Calculations on a Zn atom (bonded to 5 O; 3.64 Å from the defect) at an O vacancy holding two H (charge 0; as two H on metals; the missing O was bonded to 3 In and 1 Zn; nearest metals In at 2.1 Å, In at 2.3 Å, Zn at 2.3 Å, In at 2.4 Å and Zn at 2.9 Å) in a-InGaZnO₄ with LAK on r²SCAN geometries (remark: such values missed their lab check; a learned potential made the glass; includes a lasting rearrangement of the glass) yield a quadrupole coupling C_Q of ⁶⁷Zn of 30.2 MHz.